{"formula": "orthorhombic PbNaRb₂Cl₅", "sg": "Cmc2₁", "xc": "r²SCAN+rVV10", "mean atoms-in-molecules (AIM) charge on Rb [e]": 0.86, "mean atoms-in-molecules (AIM) charge on Na [e]": 0.87, "mean atoms-in-molecules (AIM) charge on Pb [e]": 1.32, "mean atoms-in-molecules (AIM) charge on Cl [e]": -0.78}